{"compound": "Al", "space_group": "Fm-3m", "method": "HSEsol", "density of states within about 0.2 eV of the Fermi level [states/eV per atom]": 0.321, "mean Fermi velocity [10⁵ m/s]": 16.84}
{"compound": "orthorhombic TiMoSi4", "space_group": "F222", "method": "DFT (PBEsol)", "electron-phonon coupling constant λ": 0.263, "electrons' mean free path at 300 K [nm]": 9.375}
{"compound": "tetragonal HfRu2P2", "space_group": "I4/mmm", "method": "PET-MAD-S 1.6 (machine-learned potential)", "volume [Å³ per atom]": 14.4}
{"compound": "trigonal InGa3N2As2", "space_group": "P3m1", "method": "PET-MAD-S 1.6 (machine-learned potential)", "formation energy [eV per atom]": -0.09}
{"compound": "iridium", "system": "biaxial ε_∥ = +0.8%, (111) plane", "method": "vdW-DF2", "resistivity times mean free path, ρλ (in the basal plane) [10⁻¹⁶ Ω m²]": 3.910, "resistivity times mean free path, ρλ (along c) [10⁻¹⁶ Ω m²]": 4.020, "energy relative to the unstrained cell [meV/atom]": 3.380, "mean in-plane stress, positive in tension [GPa]": 4.260}
{"compound": "LiNbO2", "space_group": "P63/mmc", "system": "+1% biaxial strain in the (10-10) plane", "method": "SOGGA", "static dielectric constant": 14.8}
{"compound": "triclinic In2BiSb3Te2", "space_group": "P1", "method": "DFT (PBEsol)", "formation energy [eV per atom]": -0.10}
{"compound": "Be2Mg2Se3Te", "space_group": "R3m", "system": "+1% uniaxial strain along [1-100]", "method": "r2SCAN meta-GGA", "volume [Å³ per atom]": 23.3}
{"compound": "Ta6SeS", "space_group": "Pm-3", "method": "DFT (PBEsol)", "bulk modulus [GPa]": 194}
{"compound": "orthorhombic TaW2Mo", "space_group": "Imm2", "method": "AM05", "volume [Å³ per atom]": 16.0}
{"compound": "beta-aluminium titanate", "method": "HISS", "computed band gap [eV]": 5.56}
{"compound": "orthorhombic Sr3PbO4", "space_group": "Amm2", "system": "biaxial ε_∥ = +3%, (100) plane", "method": "HSE06 hybrid DFT", "computed smallest direct gap [eV]": 2.822}
{"compound": "monoclinic VWPt2", "space_group": "C2/m", "method": "HSE06 hybrid DFT", "volume [Å³ per atom]": 14.5}
{"compound": "AgPt2Cu", "space_group": "Pmmm", "method": "r2SCAN meta-GGA", "density of states within about 0.2 eV of the Fermi level [states/eV per atom]": 0.735, "mean Fermi velocity [10⁵ m/s]": 4.505, "shear modulus (Hill average) [GPa]": 39.89, "Young's modulus (Hill average) [GPa]": 111.8, "Poisson's ratio (Hill average)": 0.401, "longitudinal speed of sound in a polycrystal [km/s]": 3.921}
{"compound": "tetragonal Al2Se2Te", "space_group": "I4_1md", "method": "DFT-LDA", "remark": "doubtful", "electron effective mass [electron masses]": 0.19}
{"compound": "monoclinic ordered MoSe0.25Te1.75", "space_group": "Cm", "method": "rVV10", "formation energy [eV per atom]": -0.22}
{"compound": "monoclinic LaZnIn2", "space_group": "C2/m", "method": "r2SCAN+D3(BJ)-ATM+SOC", "volume [Å³ per atom]": 24.9}
{"compound": "AgPS", "space_group": "Pnma", "method": "PET-OMAD-S (machine-learned potential)", "volume [Å³ per atom]": 20.1}
{"compound": "orthorhombic GaAl3AsP2Sb", "space_group": "Amm2", "method": "DFT (PBEsol)", "formation energy [eV per atom]": -0.33}
{"compound": "Ruddlesden–Popper Sr3Ti2O7", "space_group": "I4/mmm", "system": "-0.8% biaxial strain in the (001) plane", "method": "r2SCAN+D3(BJ)-ATM", "static dielectric constant": 67.5, "experiment": "unstrained Sr3Ti2O7 (I4/mmm): static permittivity 57.9 (ceramic, at 2.5 GHz)"}
{"compound": "hexagonal LiMg", "space_group": "P-6m2", "method": "AM05", "volume [Å³ per atom]": 21.2}
{"compound": "rhombohedral YScIn2N4", "space_group": "R3m", "method": "DFT (PBEsol)", "lattice constant a [Å]": 3.313, "lattice constant c [Å]": 31.92, "density [g/cm³]": 6.887, "mean distance to the nearest neighbour [Å]": 2.309, "shortest distance from Sc to its first shell of neighbours [Å]": 2.251, "longest distance from Sc to its first shell of neighbours [Å]": 2.308}
{"compound": "tetragonal IrPt3", "space_group": "I4/mmm", "method": "HSE06 hybrid DFT", "remark": "doubtful: it includes the strain energy of another functional's geometry", "formation energy [eV per atom]": 0.07}
{"compound": "monoclinic ordered MoSi0.5Ge0.5", "space_group": "P2/m", "method": "HSE06 hybrid DFT", "lowest optical phonon at the zone centre (negative if imaginary) [cm⁻¹]": -132.6}